{"compound": "amorphous InGaZnO4 of low density (4.75 g/cm³)", "system": "Ga atom (bonded to 4 O; 3.47 Å from the defect) at interstitial H (charge -1; as a hydroxyl; nearest metals Zn at 2.5 Å, In at 2.8 Å, Ga at 2.9 Å, In at 2.9 Å and Ga at 3.5 Å)", "method": "LAK on r²SCAN geometries", "remark": "such values missed their lab check; a learned potential made the glass; it may ionize in a larger cell; metals trap two of the electrons, and in HSE06 such forms are almost never as stable as charge +1; includes a lasting rearrangement of the glass", "C_Q (e²qQ/h) of ⁷¹Ga [MHz]": -8.6}